First-principles data

formula  symmetry  theory  average volume per atom [Å^3/atom]
YLuTa2O8  I-4  PBEsol  11.9